Calculated properties

| Crystal | System | Functional | Remark | Kinetic energy of all atoms neither sputtered nor reflected at the end of the run (334 fs) [eV] | Change in potential energy ΔU at the end of the trajectory, t = 334 fs [eV] | Final energy loss to the surrounding solid through damping after 334 fs [eV] |
|---|---|---|---|---|---|---|
| initially bare Si(100), with buckled dimers (p(2×2)), after adding 13.5 F per nm² | one impact of a neutral 25 eV Cl atom, incident along the normal, aimed at a point 0.1 Å from the highest Si atom, on a line that passes 1.30 Å from F 0.8 Å above the top and 1.50 Å from F 0.6 Å above the top, slab at 0 K | r2SCAN molecular dynamics | one trajectory, not a mean | 8.96 | 10.06 | 6.32 |